* amorphous InGaZnO4 of low density (5.24 g/cm³), Ga atom (bonded to 4 O; 2.99 Å from the defect) at interstitial H (charge -1; as H on metal; nearest metals Zn at 1.6 Å, Zn at 1.7 Å, Ga at 3.0 Å, In at 3.1 Å and Zn at 3.1 Å): DFT-r2SCAN (remark: such values missed their lab check; a learned potential made the glass; usually not the lowest form at this charge; includes a lasting rearrangement of the glass) ⁷¹Ga quadrupolar coupling constant C_Q 19.3 MHz, η (EFG) 0.45